Simulation summary

crystal  symmetry  theory  b-axis hole effective mass [m_0]  hole effective mass along [100] [m_0]  hole effective mass along [001] [m_0]
AuCoNa2O4  Amm2, no. 38  r2SCAN+U  3.7  5.0  8.4